Simulation summary

| formula | space group | case | functional | remark | result |
|---|---|---|---|---|---|
| Cu3Si2GeP6 | C2 | - | SevenNet-l3i5 (machine-learned potential) | - | frequency of the lowest Γ-point optical mode (negative values denote imaginary frequencies) 68.82 cm⁻¹ |
| cubic WC | - | - | BLYP | without LO-TO splitting | highest phonon wavenumber at q = 0 (without LO–TO splitting) 327 cm⁻¹ |
| TaWN | P4/nmm | - | r2SCAN | - | theoretical density 16.80 g/cm3; average nearest-neighbor distance ⟨d_NN⟩ 2.200 angstrom; lattice parameter along the a axis 3.085 angstrom; c-axis lattice parameter 7.872 angstrom; mean first-shell distance at the W site 2.195 angstrom |
| PbGeS2O8 | R-3m | - | MACE-MPA-0 (machine-learned potential) | without LO-TO splitting | highest phonon wavenumber at q = 0 (without LO–TO splitting) 1081 cm⁻¹ |
| Hf4NbGa3 | I4/mmm | cell parameters taken from Ti4NbGa3 | r2SCAN | - | average nearest-neighbor distance ⟨d_NN⟩ 2.715 angstrom; ⟨d_NN⟩ (Hf site, 14-fold coordination) 2.931 angstrom |
| IrCo2 | P-3m1 | - | LDA | doubtful: it includes the strain energy of another functional's geometry | heat of formation 0.09 eV atom⁻¹ |
| BaCaAg2As2 | P-3m1 | uniaxial ε_[11-20] = +1.5%, ε_⊥ = 0 | HSE06 | - | calculated energy gap 0.44 eV |
| Ag8Cu | C2/m | biaxially strained by +1.5% in the (100) plane | r2SCAN | - | atomic volume 17.0 Å³/atom |
| Al4As3Sb | P-4m2 | - | MS1 | - | harmonic average of the effective mass of holes over crystal directions 0.272 m0 |
| CaAuGa6 | P4/mmm | P = 15 GPa | r2SCAN | - | density of electronic states g(E) within roughly 0.2 eV on either side of the Fermi level 0.167 states/eV per atom |
| Cr2OTeCl2 | Pmmn | P = 1 GPa | MS-B86bl | - | calculated energy gap 0.00 eV |
| YAu | Cmcm | - | HSE12s | - | density of electronic states g(E) within roughly 0.2 eV on either side of the Fermi level 0.637 states/eV per atom; average electron speed at the Fermi level 4.045 10⁵ m/s |